[HSE06-D3(BJ)//r²SCAN+rVV10] amorphous Al2O3 surface with 7.2 fluorine atoms per square nanometer, etch step HBr(g) → Br (on 1 Al) + H (on 1 O) (HBr splitting its H-Br bond, starting over Al and O), 1.11 nm² cell (remark: not checked against measurements; one patch of a glass that a learned potential made; the surface is metastable, as it has a lower form): adsorption energy of the pre-reaction complex (negative if exothermic) = -0.68 eV
[RPBE//r²SCAN+rVV10] otherwise H-terminated Ge(110), reaction Si2H6(g) → SiH3* + SiH3* (dissociative adsorption) at two bonded surface atoms (bare Ge and bare Ge), 1.36 nm² cell (remark: not checked against measurements): precursor-state adsorption energy before reaction (negative = bound) = 0.25 eV, overall reaction energy, from the separated reactants to the product = -0.78 eV
[r²SCAN+rVV10] H-covered 4H-SiC(000-1) with bilayer steps, reaction NH2(g) + H* → NH3(g) (abstraction by a radical) at a surface Si atom at a step's edge, 2.62 nm² cell (remark: not checked against measurements): precursor-state adsorption energy before reaction (negative = bound) = -0.22 eV, reaction energy from separated reactants to separated products = -0.92 eV, reaction energy excluding product desorption (separated reactants to adsorbed products) = -1.16 eV, product desorption energy = 0.24 eV
[rev-vdW-DF2//r²SCAN+rVV10] H-covered Si(001)-2×1, reaction SiH3(g) + H* → SiH4(g) (abstraction by a radical) at a surface Si atom, 2.36 nm² cell (remark: not checked against measurements): precursor-state adsorption energy before reaction (negative = bound) = -0.22 eV, reaction energy from separated reactants to separated products = -0.53 eV, reaction energy excluding product desorption (separated reactants to adsorbed products) = -0.76 eV, product desorption energy = 0.23 eV
[rev-vdW-DF2//r²SCAN+rVV10] GaN(11-20) clean surface, reaction In(CH3)3(g) → In(CH3)2* + CH3* (dissociative adsorption; In(CH3)2 goes to the N atom and CH3 to the Ga atom) at two bonded surface atoms (bare Ga and bare N), 1.14 nm² cell (remark: not checked against measurements): precursor-state adsorption energy before reaction (negative = bound) = -1.61 eV, overall reaction energy, from the separated reactants to the product = -1.87 eV
[ωB97M-V//r²SCAN+rVV10 with a CCSD(T) cluster correction] α-cristobalite SiO2(101) with 4.9 single Si-OH groups per nm², reaction O-H* + SiH2(NHtBu)2 → O-SiH2(NHtBu)* + tBuNH2 (first ligand exchange), 1.63 nm² cell (remark: not checked against measurements): precursor-state adsorption energy before reaction (negative = bound) = -1.13 eV, reaction energy from separated reactants to separated products = -1.21 eV, reaction energy excluding product desorption (separated reactants to adsorbed products) = -1.73 eV, product desorption energy = 0.52 eV
[RPBE//r²SCAN+rVV10] hydroxylated m-ZrO2(001) (7.5 bridging OH nm⁻²), reaction O-H* + ZrCp(NMe2)3 → O-Zr(C5H5)(NMe2)2* + HNMe2 (first ligand exchange), 1.07 nm² cell (remark: not checked against measurements): precursor-state adsorption energy before reaction (negative = bound) = 2.13 eV, reaction energy from separated reactants to separated products = 0.56 eV, E_rxn at the most stable site found (separated products vs. separated reactants) = 0.26 eV, reaction energy excluding product desorption (separated reactants to adsorbed products) = 1.97 eV
[r²SCAN+rVV10] non-crystalline Si2N2O with functional groups at areal densities of 1.7 nm⁻² (NH2), 3.4 nm⁻² (OH) and 3.4 nm⁻² (NH), etch step (*O)SiF3 + HF(g) → *OH + SiF4(g) (HF breaking the last Si-O back bond; once the site has reacted with 2 HF; the site also has a dative bond to *NH2), at the Si that starts bonded to F at 1.64, F at 1.64, F at 1.67, N at 1.75 and O at 1.77 Å, whose 1.77 Å bond breaks, 1.18 nm² cell (remark: not checked against measurements; one patch of a glass that a learned potential made; one site of one small amorphous model; the reference surface relaxed to a lower form; the surface is metastable, as it has a lower form): adsorption energy of the pre-reaction complex (negative if exothermic) = -0.74 eV, reaction energy E_rxn (separated reactants to separated products, best of the sites sampled) = -0.41 eV
[r²SCAN+rVV10] amorphous InGaZnO4 with 6.9 OH/nm², reaction O-WF5* + H2O → O-WF4(OH)* + HF (co-reactant's ligand exchange; following O-H* + WF6 → O-WF5* + HF; the grafted W is bonded to one O and one OH of the surface), 1.16 nm² cell (remark: not checked against measurements; one patch of a glass that a learned potential made): precursor-state adsorption energy before reaction (negative = bound) = -1.00 eV, reaction energy from separated reactants to separated products = 0.01 eV, reaction energy excluding product desorption (separated reactants to adsorbed products) = -0.47 eV, product desorption energy = 0.49 eV
[HSE06-D3(BJ)//r²SCAN+rVV10] HfF4(100) surface, ligand transfer F* + Hhfac → hfac* + HF, which hands hfac to a top Hf atom (originally bonded to 6 F), 1.52 nm² cell (remark: not checked against measurements): adsorption energy of the unreacted molecule (negative = exothermic) = -1.25 eV, reaction energy from the separated reactants to the separated products = -0.62 eV, E(adsorbed products) − E(separated reactants) = -0.99 eV, E_des of the gaseous product = 0.37 eV
[r²SCAN+rVV10] Si0.5Ge0.5(100)-(2×1), with one Cl on each dimer atom, etch step (*Ge)(*Si)SiCl2 + Cl2(g) → (*Si)SiCl3 + *GeCl (Cl2 breaking the Si-Ge back bond; once the site has reacted with 1 Cl2), 1.22 nm² cell (remark: not checked against measurements; includes the strain of a crowded layer; one random arrangement of the alloy): adsorption energy of the unreacted molecule (negative = exothermic) = -0.20 eV, reaction energy ΔEr from the isolated reactants to the product = -1.85 eV
[HSE06-D3(BJ)//r²SCAN+rVV10] LaF3(0001) surface, ligand transfer F* + SiCl4 → Cl* + SiFCl3, which hands Cl to a top La atom (originally bonded to 9 F; already with 1 Cl in place of as many F), 1.33 nm² cell (remark: not checked against measurements): adsorption energy of the unreacted molecule (negative = exothermic) = -0.76 eV
[ωB97M-V//r²SCAN+rVV10] hydroxylated wurtzite ZnO(0001), with 5.6 bridging OH per nm², reaction O-H* + InEt3 → O-InEt2* + C2H6 (first ligand exchange), 1.08 nm² cell (remark: not checked against measurements; the polar slab has an unscreened field): precursor-state adsorption energy before reaction (negative = bound) = -1.84 eV, reaction energy from separated reactants to separated products = -2.03 eV, E_rxn at the most stable site found (separated products vs. separated reactants) = -2.33 eV, reaction energy excluding product desorption (separated reactants to adsorbed products) = -2.46 eV, product desorption energy = 0.44 eV
[rev-vdW-DF2//r²SCAN+rVV10] β-Si3N4(0001) surface with 6.0 NH2/nm² and 6.0 NH/nm², reaction N-H* + Sn(NMe2)4 → N-Sn(NMe2)3* + HNMe2 (first ligand exchange), 1.50 nm² cell (remark: not checked against measurements): precursor-state adsorption energy before reaction (negative = bound) = -0.79 eV, reaction energy from separated reactants to separated products = -0.50 eV, E_rxn at the most stable site found (separated products vs. separated reactants) = -0.58 eV, reaction energy excluding product desorption (separated reactants to adsorbed products) = -0.09 eV
[r²SCAN+rVV10] O-precovered Ru(0001) (0.25 ML, hcp hollows, 2×2 overlayer), reaction Ru(EtCp)2 → Ru(EtCp)* + EtCp* (dissociative adsorption), 1.01 nm² cell (remark: not checked against measurements): precursor-state adsorption energy before reaction (negative = bound) = -1.56 eV, overall reaction energy, from the separated reactants to the product = -1.45 eV, energy of reaction from isolated reactants to product, at the best site identified = -1.89 eV
[r²SCAN+rVV10] GaN (10-10) (clean, 1 Sc in nearest like top-layer site not bonded to reaction site), reaction NH3(g) → NH2* + H* (dissociative adsorption; NH2 goes to the Ga atom and H to the N atom) at two bonded surface atoms (bare Ga and bare N), 1.32 nm² cell (remark: not checked against measurements; the adsorbed state is at another site): precursor-state adsorption energy before reaction (negative = bound) = -1.62 eV